Calculations on Ni6AuZn5 (P2/m) with LDA yield a D(E) averaged from about 0.4 eV below to about 0.4 eV above EF of 0.446 states/eV per atom.